With PBEsol, we obtain for tetragonal Mg₂SnSe₄ (I4̄2m, #121) a Debye characteristic temperature from elastic data of 178.5 K.

With r²SCAN, we obtain for hexagonal Rb₂NaP (P6₃/mmc, #194) a Debye characteristic temperature from elastic data of 196.0 K.

Calculations on LiAgSc2Se4 (I-4) with PBEsol yield a Debye characteristic temperature from elastic data of 153.0 K.

With PBEsol+D3, we obtain for MgSnCl6 (R-3) a Debye characteristic temperature from elastic data of 305.2 K.

Calculations on Sc3In5 (Cmmm) with HSE06 yield a Debye characteristic temperature from elastic data of 282.0 K.

Calculations on monoclinic TiVB₆ (Cm, #8) with PBEsol yield a Debye characteristic temperature from elastic data of 1237 K.

Calculations on monoclinic Rh₄NiPtAl₆ (C2/m, #12) with PBEsol yield a Debye characteristic temperature from elastic data of 452.1 K.

With PBEsol, we obtain for tetragonal Mo₂RhCo (P4/mmm, #123) a Debye characteristic temperature from elastic data of 508.8 K.